{"compound": "potassium chromium disulfide", "space_group": "P3̄m1, trigonal", "system": "(101̄0)-oriented surface, 12.4 Å film", "method": "WC+U", "maximum spin magnetic moment on a single atom [Bohr magnetons]": 2.972}
{"compound": "VAlO₃", "space_group": "P2₁/m, monoclinic", "system": "(100)-oriented surface, 9.8 Å film", "method": "PBEsol+U", "remark": "not the ground state", "maximum spin magnetic moment on a single atom [Bohr magnetons]": 1.958}
{"compound": "CuInW₂O₈", "space_group": "P2, monoclinic", "system": "neutral Wᵢ center, 24-atom cell", "method": "r²SCAN", "remark": "doubtful: differences from other cells or methods may come from unequal k-meshes, smearings or other settings", "maximum spin magnetic moment on a single atom [Bohr magnetons]": 0.880}
{"compound": "Cs₂IrPdO₆", "space_group": "P3̄m1, trigonal", "method": "r²SCAN", "remark": "not the ground state", "maximum spin magnetic moment on a single atom [Bohr magnetons]": 1.240}